First-principles data

compound  space group  functional  volume [Å³/atom]
RhNiMg2  P4/mmm  OFR2  14
In2Ir  P-62m  SG4  19